DFT results

clean Co(0001), surface Co atom (bonded to 9 Co, and to Cl and Mo of the adsorbate; 0.1 Å above the adsorbate-free surface's top heavy atom; one of 2 alike) beside intact adsorbed MoOCl4, coverage 1.19 per nm² | RPBE ΔSCF on r2SCAN+rVV10 geometries (remark: its lab check passed, but had no case like this; its calibration, in a metal, may not carry over; at best metastable, as a reacted form is lower; about the mean of a spin-split line) | Co 2p3/2 BE (vs. E_F, one-point calibration to experiment) 778.06 eV
one adsorbed iron atom at a step with a triangular microfacet (B type) on the (0001) surface of hafnium | transition-state theory on RPBE with PBEsol's prefactor (remark: the same calculation in r2SCAN+rVV10 missed its lab check on barriers; the adatom is metastable, as it's lower once it enters or rearranges the surface; functionals disagree on its spin) | per-path rate constant for interlayer hopping down the step at 25 °C 2.9e-08 s⁻¹ | per-path rate constant for interlayer hopping down the step at 100 °C 0.00032 s⁻¹ | per-path rate constant for interlayer hopping down the step at 250 °C 13 s⁻¹ | per-path rate constant for interlayer hopping down the step at 400 °C 4600 s⁻¹